First-principles data

According to one-shot HSE06 on r2SCAN+rVV10 orbitals and geometries, a free-standing (001) film of 6 cation layers cut from polar orthorhombic (Pca21) ZrO2 (polar axis c, with 3 H2O taken up on each face per 27 Å² cell, faces named by its polarization as cut) (remark: not checked against measurements) has a relative energy of the parent bulk polymorph, referenced to bulk monoclinic P21/c of 62.4 meV per cation.

According to DD-r2SCAN, Pt on Si's site in zinc-blende SiGe (space group F-43m) (an ordered alloy, net spin 2 μB at charge 0 and 1 μB at charge -1) (remark: the same atoms are lower as another defect; the spin is unsure; the carrier changes its orbital on the way; such barriers missed their lab check, and real ones can be far lower) has a Marcus hole-capture barrier, q = -1 of 0.56 eV.

At the harmonic transition-state theory on optB88-vdW//rev-vdW-DF2 level, the decomposition of surface-bound CoH(PF3)4 to surface-bound CoH(PF3)3 and PF3 on silicon-terminated CoSi2(111) (remark: the same calculation in rev-vdW-DF2 missed its lab check on barriers) shows a base-10 logarithm of the forward reaction rate constant in s⁻¹ at 200 °C of -2.0, a base-10 logarithm of the forward reaction rate constant in s⁻¹ at 300 °C of 0.8, a base-10 logarithm of the forward reaction rate constant in s⁻¹ at 400 °C of 2.8, a log10(k_rev/s⁻¹) at 300 °C, per site at unit coverages of -9.4 and a log10 of the probability of reaction per surface impingement from the gas at 300 °C of -10.7.

According to ωB97X-D3(BJ), the gas-phase abstraction TiBr4 + H → TiBr3 + HBr has an entropy of reaction at 298 K and 1 bar of 59.3 J/(mol K) and a reaction zero-point energy change ΔE_ZPE of 12.2 kJ mol⁻¹.

At the HSE06 on r2SCAN geometries level, a Zn atom (neighbours O at 1.91, 1.97, 2.02 and 2.15 Å; nearest metal Ga at 2.80 Å; 4.22 Å from the defect) at an O vacancy holding one H (charge 0; as H on metal; the missing O was bonded to 2 Ga and 1 Zn; nearest metals Ga at 1.9 Å, Zn at 2.5 Å, Ga at 2.9 Å, Ga at 3.0 Å and In at 3.6 Å) in amorphous InGaZnO4 (remark: a learned potential made the glass; this form is never the stable one in HSE06) shows a s-like net spin within the atom's PAW radius of 0.006 electrons, a p contribution to the atom's net spin in its projector augmented-wave (PAW) sphere of 0.016 electrons and a net spin of d character in the atom's projector augmented-wave sphere of 0.019 electrons.

According to r2SCAN-D4//ωB97X-D3(BJ), the vapor-phase conversion of Ni(CO)3 into NiH2(CO)3 via H2 oxidative addition (remark: the same calculation in ωB97M-V missed its lab check on activation energies) has a TS enthalpy at 298 K relative to separated reactants (singlet pathway, step 2 of 2) of 130.4 kJ mol⁻¹.

At the transition-state theory on optB88-vdW//r2SCAN+rVV10 level, the reaction Si-H* + SiMe3(NMe2) → Si-SiMe3* + HNMe2 (SiMe3(NMe2) = (dimethylamino)trimethylsilane) on Si(110), with one H on each top Si atom (1.25 nm² cell, gas at 10 Pa) (remark: r2SCAN+rVV10 missed its lab check on sticking probabilities; a higher saddle may lie on the way; the saddle covers only part of the step) shows a log10 of the net turnover frequency in s⁻¹ at 150 °C, neglecting competing reactions of -17.9, a log10 of the net turnover frequency in s⁻¹ at 250 °C, neglecting competing reactions of -15.0, a log10 of the net turnover frequency in s⁻¹ at 350 °C, neglecting competing reactions of -13.0 and a log10 of the net turnover frequency in s⁻¹ at 450 °C, neglecting competing reactions of -11.5.

At the r2SCAN level, Sn at the (11-22)[1-100] symmetric tilt grain boundary in hcp Ru (most stable site, one solute atom per 0.95 nm²) shows a solute-to-nearest-Ru distance for the Sn solute of 2.68 Å, a Bader charge of the Sn solute of 0.61 e and a Sn solute Voronoi volume of 15.3 Å^3.

At the r2SCAN + dilute-defect thermodynamics level, the Pt_i defect in PtAl (space group P2_13) (in an interstitial hole (non-split), lowest formation energy among the sites found) (remark: not checked against measurements) shows an E_f^eff (300 °C, stoichiometric) of 4.14 eV, an effective formation energy at 300 °C with 0.2 at.% excess Al of 5.35 eV and an effective formation energy at 300 °C with 0.2 at.% excess Pt of 3.36 eV.

According to r2SCAN+rVV10, an isolated slab with 8 metal-atom layers built from bulk ferroelectric Pca21 HfO2 in the (011) orientation (polar axis ∥ c, H2O adsorbed on both sides (1 per side per 37 Å² cell), the positive side losing 1 H⁺ per cell to the negative side) (remark: not checked against measurements) has an average cation Bader charge in cation layer 7 (counted from the positive polar surface) of 2.67 e and an average cation Bader charge in cation layer 8 (counted from the positive polar surface) of 2.63 e.

At the r2SCAN+rVV10 level, a Ru atom (in C7H11Ru; bonded to 5 C, and to 2 O of the surface) of the adsorbed product of the step O-H* + Ru(EtCp)(dmpd) → O-Ru(dmpd)* + EtCpH (dmpd = 2,4-dimethylpentadienyl) on silanol-terminated SiO2 (α-cristobalite, (101) face) with 4.9 single ≡Si–OH sites per nm² (adsorbed at an areal density of 0.61/nm²) (remark: the product may have lower forms) shows a smallest bonded Ru–C distance of 2.07 Å, a longest Ru–C bond length of 2.15 Å, a minimum Ru–O bond distance to the substrate of 2.00 Å, a longest Ru–O bond length to the surface of 2.31 Å and a height above the topmost non-hydrogen atom of the adsorbate-free surface of 1.1 Å.

At the ωB97M-V//r2SCAN+rVV10 level, the reaction F* + HfCl4 → Cl* + HfFCl3 on a-Al2O3 with 7.2 F/nm² (in-plane cell area 1.11 nm²) (remark: not checked against measurements; one patch of a glass that a learned potential made; other bonds change too; the slab has a lower form) shows a reaction energy to the adsorbed products, relative to the separated reactants of -1.70 eV, a ΔEr for non-interacting reactants going to non-interacting products of -0.03 eV and a desorption energy of the gaseous by-product of 1.67 eV.

According to r2SCAN, Sn-doped 4H-SiC (P6₃mc, 3.0×10²¹ cm⁻³, 6.25% of Si sites substituted) (periodic array of neutral dopants, site beside 4 C (hexagonal), at the undoped r2SCAN lattice, a competing form, moved to the site beside 4 C (quasi-cubic), site symmetry 3m) (remark: not checked against measurements) has an E_rel vs. the preferred configuration of 3m site symmetry of 0.06 eV, an average Sn nearest-neighbor distance of 2.055 Å, a smallest interatomic separation between Sn and its nearest neighbors (NN) of 2.048 Å, a largest first-shell Sn–neighbor separation of 2.075 Å and a Sn off-centering distance of 0.03 Å.

At the r2SCAN ΔSCF on r2SCAN+rVV10 geometries level, a surface N atom (bonded to 2 H and Si, and to Hf of the adsorbate; donating 2 H bonds to N; 0.8 Å below the adsorbate-free surface's top heavy atom) beside intact adsorbed Hf(NMe2)4 on amorphous Si3N4 with 4.3 NH2 and 4.3 NH per nm² (coverage 0.86 per nm²) (remark: its lab check passed, but had no case like this; one small patch, and a learned potential made the glass; the surface is metastable, as it has a lower form; a bond of the surface opens) shows a N 1s core ionization energy (relative to the vacuum level of the surface with no adsorbate, calibrated using one experimental peak) of 402.59 eV, a N 1s core-level shift with respect to the substrate line of 1.57 eV, a N 1s initial-state shift vs. the substrate line of 1.18 eV and a final-state (screening) contribution to the N 1s binding energy shift from the substrate line of 0.39 eV.

At the PBEsol on HSE06 geometries level, the Ni_i defect in gallium mononitride (GaN) (charge +1, spin 1/2, about Cs symmetry, nucleus: Ga with 4 N at 1.90 to 2.04 Å and 1 Ni at 2.38 Å, 2.38 Å from the atom with the most spin) shows an atomic spin population (Voronoi partitioning) of 0.002 electrons.

At the transition-state theory on rev-vdW-DF2//r2SCAN+rVV10 level, MoCl5 adsorbed on a full inhibitor layer of diethyl disulfide (bound by Et2S2 → 2 C2H5S*; 2.6 per nm²), less one molecule per cell, on bare Mo(110) surface (1.54 nm² periodic slab, gas held at 10 Pa) (remark: not checked against measurements; the inhibitors move aside, over an unknown barrier; with estimated vibrations) shows a log10 of the equilibrium fractional coverage by the intact molecule at 400 °C, ignoring reactions of 0.0.

According to harmonic transition-state theory on optB88-vdW//rev-vdW-DF2, the reaction AlCl* → Al* + Cl* on Al/Ni-terminated NiAl(110) precovered with 10.7 O per nm² (slab cell with a surface area of 0.94 nm²) (remark: the same calculation in rev-vdW-DF2 missed its lab check on clean surfaces' barriers; the surface itself rearranges; any barrier to entering the layer is left out; only an estimate, as no saddle converged) has a log10(reaction probability per collision from the gas) at 300 °C, site blocking by the layer ignored of 0.0.

According to optB86b-vdW on r2SCAN geometries, Mg migration by the vacancy mechanism in TiAl3 (space group I4/mmm) (on Al's site, paired with a vacancy of Al, rich limits set by the pure elements or spontaneous vacancies, ignoring other compounds) (remark: the same calculation in r2SCAN missed its lab check; an upper bound; diffusion in real samples may be far faster) has a diffusion activation energy at the equilibrium vacancy concentration under Ti-rich conditions of 2.62 eV and a diffusion activation energy at the equilibrium vacancy concentration under Al-rich conditions of 3.16 eV.

At the r2SCAN + a Boltzmann size-effect model level, AlB2-type magnesium diboride (single-crystalline, (10-11) top surface, I ∥ [-12-10], specularity parameter p = 0 at all surfaces) (remark: not checked against measurements; its bulk resistivity comes from a calculation that missed its lab check) shows a 295 K resistivity of a square nanowire, 5 nm × 5 nm cross-section of 24.1 μΩ·cm, a 295 K resistivity of a square nanowire, 10 nm × 10 nm cross-section of 16.0 μΩ·cm and a 295 K resistivity of a square nanowire, 20 nm × 20 nm cross-section of 11.4 μΩ·cm.

At the LAK on r2SCAN geometries level, heavily doped SiGe (F-43m) with 3.12% substitution of Ge by Ga ([Ga] = 7.3×10²⁰ cm⁻³) (ordered-alloy model without spin-orbit coupling, periodic arrangement of neutral dopant atoms, undoped bulk r2SCAN cell dimensions) (remark: not checked against measurements) shows a hole–dopant coupling strength (RMS matrix element × cell volume, Δk = 0.57 Å⁻¹, 0.34 eV from the VBM) of 62 eV Å³.

At the dielectric-dependent range-separated hybrid r2SCAN level, substitutional Ru on the Pd site in a freestanding pentagonal PdSe2 monolayer shows a most stable charge state for EF at midgap of 0.00 e, a highest accessible stable charge state q of 1 e and a minimum stable defect charge q_min of -1 e.

At the TASK on r2SCAN+rVV10 geometries level, 2H-WS2 (P63/mmc) with a substitutional N_S density of 7.7×10²⁰ cm⁻³ (2.08% of the S sublattice) (non-SOC calculation, bulk layered phase, ordered array of charge-neutral dopants, undoped lattice constants from r2SCAN+rVV10) (remark: not checked against measurements) shows a valence-band shift ΔEv relative to the undoped crystal, aligned at the host cores of 0.186 eV, a fraction of spectral weight preserved at the valence band edge of 82 %, a N share of the VB edge of 5.1 %, a CBM shift upon doping, with host-core alignment of 0.062 eV, an unfolded weight at the conduction band edge Ec of 94 % and an atom-projected weight of N at the conduction band edge EC of 0.3 %.

At the PBEsol + transition-state theory with r2SCAN vibrations level, the Zr_i defect in dizirconium silicide (Zr2Si) (space group I4/mcm) (remark: the same calculation in r2SCAN missed its lab check on diffusion in compounds) shows a lg D of the migrating defect in the [001] direction (c axis), D in cm² s⁻¹, 300 °C of -5.1.

At the B2GP-PLYP-D3(BJ)//ωB97X-D3(BJ) level, the SF5⁺ + Br + 2e⁻ channel in electron ionization of gaseous SF5Br (remark: not checked against measurements) shows a 0 K thermochemical threshold energy of 11.46 eV.

At the HSE06 on r2SCAN geometries level, an O atom (neighbours Zn at 1.92 Å (which has 4 O), In at 2.20 Å (6 O), In at 2.28 Å (6 O), In at 2.31 Å (6 O); H at 2.24 Å; 2.24 Å from the defect) at interstitial H (charge 0; as H on metal; nearest metals Zn at 1.7 Å, Zn at 1.8 Å, In at 2.3 Å, In at 2.7 Å and Zn at 3.5 Å) in non-crystalline In-Zn oxide of metal composition In:Zn = 1:2 (remark: a learned potential made the glass; this form is never the stable one in HSE06) shows a ¹⁷O Fermi contact term of -41.3 MHz, a principal ¹⁷O hyperfine coupling constant of smallest magnitude of -17.3 MHz, a principal ¹⁷O hyperfine coupling constant of intermediate magnitude of -17.5 MHz and a principal ¹⁷O HFCC (largest in magnitude) of -89.2 MHz.

At the PBEsol level, O at the Σ9 (221)[1-10] symmetric tilt grain boundary in fcc Rh (one solute atom per 0.87 nm²) (remark: only its sign in r2SCAN was checked against measurements) shows a ΔW_sep per solute atom (Rice-Wang), solute at the most stable site of either fracture surface, negative for embrittlement of -2.46 eV.

According to RPBE//rev-vdW-DF2, WI3(ads) → WI2(ads) + I(ads) on the W(110) surface (remark: this method puts whole depositions too far uphill; a bond is so stretched that an adsorbate may be little more than its pieces) has a reaction energy with each species adsorbed separately of -0.16 eV.

According to ωB97M-V/SMD//B3LYP-D4, the intermediate in the aqueous cleavage of the Ge-Te bond of GeH2(OH)-TeGeH3 (a cluster model of GeTe) by acid hydrolysis with H3O⁺ (3 further explicit waters, etchant at 1 mol/L, direct path with no adduct; at this point: with the bond whole) has a WBI of the Ge–Te bond to the leaving group of 0.85, a partial charge on the central Ge from IAO population analysis of 0.84 e and an intrinsic atomic orbital (IAO) charge of the departing tellurium of 0.42 e.

At the rev-vdW-DF2 level, one In atom filling a single Si vacancy 4.9 Å beneath the Ni/Si-terminated (111) facet of NiSi (lattice parameters b < a < c) (remark: this method missed its lab check on pure metals) shows an E_form(In_Si) with respect to InH3(g) − 3/2 H2(g) and solid Si of -0.81 eV.

According to r2SCAN-D4//PBE0-D3(BJ), the gas-phase reaction AsH3 → AsH2 + H has a bond dissociation enthalpy (BDE) at 298 K of 303.2 kJ mol⁻¹.

At the transition-state theory on r2SCAN+rVV10 level, the reaction BuSH → SBu* + H* (by S-H scission; BuSH = butanethiol) on Co(0001) slab carrying a complete H adlayer in the fcc hollows (0.84 nm² periodic slab, gas held at 10 Pa) (remark: this method missed its lab check on sticking probabilities) shows an Arrhenius activation energy referenced to the adsorbed state at 250 °C of 0.75 eV, a log₁₀ of the Arrhenius prefactor for the surface reaction starting from the adsorbed state, in s⁻¹, at 250 °C of 11.6, a log10 of the surface reaction rate constant relative to the adsorbed state, k in s⁻¹, T = 250 °C of 4.4, a log10 of the backward rate constant (s⁻¹) at 250 °C of 12.4 and a log10 of the fraction of impinging molecules that react at 250 °C of -7.7.

At the optB88-vdW on rev-vdW-DF2 geometries level, an ordered monolayer of the phosphonic acid C8H19O3P (R-PO(OH)2 → RPO3* + H2, R = octyl) on bare Au(111) (3.43 molecules per nm², 1 per cell) (remark: this kind of calculation missed its lab check; such changes were mostly too negative; noisy by about 0.05 eV; without the herringbone reconstruction) shows a coating-induced work function change of -0.03 eV.